First-principles data

Calculations on HfY2LaN4 in P2/m with r²SCAN yield a perceptual lightness L* of 47, a CIELAB red-green coordinate a* of -7, a CIE 1976 b* coordinate of -11 and a CIELAB chroma of 13.
Calculations on Pt5YSi in P4/mmm with r²SCAN yield a perceptual lightness L* of 80, a CIELAB red-green coordinate a* of 2, a CIE 1976 b* coordinate of -5 and a CIELAB chroma of 5.
With r²SCAN, we obtain for AgAu7Zn2 in I4/mmm a perceptual lightness L* of 92, a CIELAB red-green coordinate a* of -4, a CIE 1976 b* coordinate of 17 and a CIELAB chroma of 18.
With r²SCAN, we obtain for In4CuIr in P4/mmm a perceptual lightness L* of 79, a CIELAB red-green coordinate a* of 7, a CIE 1976 b* coordinate of 3 and a CIELAB chroma of 8.